DFT results

Q: What does CCSD(T)//ωB97X-D3(BJ) give for the reaction CrO2F2(g) + e⁻ → CrOF2⁻(g) + O(g) (remark: not checked against measurements; a large triples correction)?
A: The minimum energy thermochemically required for the reaction at 0 K is 2.27 eV.

Q: What does DFT-r2SCAN give for an O atom (bonded to 2 Ga and 2 Zn; 2.45 Å from the defect) at an O vacancy (charge +2; the missing O was bonded to 4 Ga; nearest metals Ga at 1.9 Å, Ga at 2.1 Å, Ga at 2.2 Å, Ga at 2.4 Å and Ga at 3.6 Å) in amorphous ternary oxide containing gallium and zinc in a mole ratio of 5 to 1 (remark: not checked against measurements; a learned potential made the glass; without the cell's charged background, about 0.2 eV higher per unit of positive charge; with the core hole its sign may differ)?
A: The initial-state O 1s binding energy relative to the average for oxygen in the defect-free film is 0.73 eV and the O 1s binding energy shift in the initial-state approximation, relative to the same atom without the defect is 0.64 eV.

Task: estimate the DFT-r2SCAN result for AlPtZr (No. 189) (structure optimized with r2SCAN).
Answer: average carrier speed at the Fermi level 3.75 ×10⁵ m/s

Task: estimate the rev-vdW-DF2 result for Sn(NMe2)4 adsorbed on bare Cu(111) (coverage 0.67 per nm², reacted: split into SnC6H18N3 (on Cu) and C2H6N (on Cu), 1 Sn-N bond opened) (remark: the same calculation in r2SCAN+rVV10 missed its lab check; other products may be lower).
Answer: reactive adsorption energy relative to the gas-phase molecule (negative = exothermic) -2.55 eV

Task: estimate the CCSD(T)//ωB97X-D3(BJ) result for the gas-phase dissociative ionization e⁻ + PF4 → PF3⁺ + F + 2 e⁻ (remark: not checked against measurements).
Answer: minimum energy thermochemically required for the reaction at 0 K 13.66 eV

Q: What does DFT-r2SCAN give for a complex of the In vacancy and the H interstitial in CuAu-I ordered In0.5Ga0.5As (In and Ga in alternate (001) planes (the real alloy is mostly random), charge -2, atom: As with 1 H at 1.51 Å, 2 Ga at 2.49 Å and 1 In at 2.64 Å, 1.5 Å from the defect)?
A: The ground-state partial charge on arsenic from Bader analysis is -0.28 e and the Bader charge difference Δq of As (defective minus pristine crystal) is 0.41 e.

Q: What does r²SCAN+rVV10 give for pseudomorphic iron on tantalum (110) (remark: this method missed its lab check on wetting)?
A: The per-atom energy of deposited monolayer 1 relative to the unstrained bulk metal (negative if the film wets the substrate) is 0.12 eV, the layer-resolved formation energy per atom, ML 2, relative to unstrained bulk metal is 0.14 eV, the layer-resolved formation energy per atom, ML 3, relative to unstrained bulk metal is 0.35 eV, the change in surface energy on adding the first monolayer, relative to the bulk metal is 0.25 J m⁻², the Eb per atom at 1 ML vs. free atoms (positive = bound) is 4.76 eV and the burial energy per atom of the first monolayer, below the substrate's top layer is 0.28 eV.

Q: What does r²SCAN on HSE06 geometries give for a vacancy of Si next to interstitial O in 4H-SiC (P63mc) (4H polytype, charge -1, spin 1/2, on the hexagonal site of Si, about Cs symmetry, nucleus: Si with 4 C at 1.87 to 1.90 Å, 4.56 Å from the atom with the most spin, mean of 2 alike) (remark: the isotropic part lacks core polarization)?
A: The isotropic part of the ²⁹Si hyperfine tensor is -11.8 MHz and the axial spin-dipolar term b of the ²⁹Si A-tensor (A∥ = a_iso + 2b) is -1.36 MHz.

Q: What does ωB97M-V//ωB97X-D3(BJ) give for the gas-phase dissociative electron attachment e⁻ + HfCp(NMe2)3 → HfCp(NMe2)2 + NMe2⁻ (remark: not checked against measurements)?
A: The minimum energy thermochemically required for the reaction at 0 K is 3.46 eV.

Task: estimate the CCSD(T)//ωB97X-D3(BJ) result for the gas-phase dissociation SiCl2(OH)2 → SiCl2(OH) + OH (remark: not checked against measurements).
Answer: bond dissociation energy D_0 5.71 eV

Task: estimate the optB88-vdW//rev-vdW-DF2 result for the reaction MoO2(NH2)Br2* + H* → MoO2(NH2)Br* + HBr* on Mo/N-terminated β-Mo2N(001) (remark: the same calculation in rev-vdW-DF2 missed its lab check; a much lower path may exist; only an estimate, as no saddle converged).
Answer: activation barrier with respect to the separately adsorbed reactants 1.73 eV

Task: estimate the LDA on PBEsol geometries result for B atoms dispersed at random in the lattice interstices of Ti (No. 194) (c = 12.0/100 per lattice site) (remark: the lattice partly rebuilt itself on relaxing; a cell changed shape, which a film might not allow).
Answer: N(EF) 1.2 states/(eV atom)

Q: What does r²SCAN + Landauer transport give for the Σ11 (441)/(-2-25)[1-10] asymmetric tilt grain boundary in bcc Ta (remark: this method missed its lab check; may depend on the cell's size)?
A: The RA is 0.918 fΩ m², the mean reflection coefficient for electrons arriving from the (441) grain is 61.1 %, the mean reflection coefficient for electrons arriving from the (-2-25) grain is 61.5 % and the Landauer–Büttiker conductance per unit area is 0.6674 ×10¹⁵ S/m².

Q: What does DFT-r2SCAN give for a Zn atom (bonded to 4 O; 3.56 Å from the defect) at an O vacancy holding one H (charge +1; as H on metal; the missing O was bonded to 1 In and 2 Zn; nearest metals Zn at 2.0 Å, Zn at 2.2 Å, In at 2.5 Å, Zn at 3.0 Å and In at 3.1 Å) in a-InGaZnO (In:Ga:Zn = 2:1:3) (remark: such values missed their lab check; a learned potential made the glass)?
A: The C_Q (e²qQ/h) of ⁶⁷Zn is 20.5 MHz and the asymmetry parameter of the nuclear quadrupole interaction is 0.69.

Task: estimate the PBEsol ΔSCF on HSE06 geometries result for an N atom (bonded to 1 Al at 1.87 Å and 3 Ga at 1.94 to 1.97 Å; 3.3 Å from the defect's centre; 6.1 Å into the Al0.25Ga0.75N from the interface at the N face (000-1) of Al0.25Ga0.75N) at an N vacancy (charge 0; spin moment 1 μB; 6.1 Å into the Al0.25Ga0.75N from the interface at the N face (000-1) of Al0.25Ga0.75N) in a stack of Al2O3 on Al0.25Ga0.75N(0001) (remark: atoms' shifts narrowly missed their lab check; one small model of the interface; the glass has partly ordered).
Answer: initial-state N 1s CLS vs. the mean line of the defect-free Al0.25Ga0.75N interior -0.12 eV and contribution of final-state effects to the nitrogen 1s XPS peak shift from the mean position inside the Al0.25Ga0.75N without the defect -0.14 eV

Task: estimate the ωB97M-V//r²SCAN+rVV10 result for the reaction AlCl* + 2 F* → Al vacancy + AlF2Cl(g) at a top Al atom (originally bonded to 5 F) on amorphous AlF3 model (periodic surface cell, 1.39 nm² in area) (remark: not checked against measurements; one site of one small amorphous model).
Answer: desorption energy (E_des) of the etch product 4.11 eV